Computed values

DFT-r2SCAN gives the substitutional Mn-Ti pair (both on Cu sites) in Cu [Fm-3m] (108-site supercell) (remark: this method missed its lab check on indium's pairs in Cu and Ag) a maximum binding energy among the configurations examined (attraction positive) of 0.039 eV.
RPBE on rescaled r2SCAN geometries gives the Ta_Mo + H_i defect complex in Mo [Im-3m] (108-site supercell, 3.62 Å apart, sharing 1 host neighbour, H beside 4 Mo) (remark: not checked against measurements) a binding energy (positive for attraction) of 0.017 eV.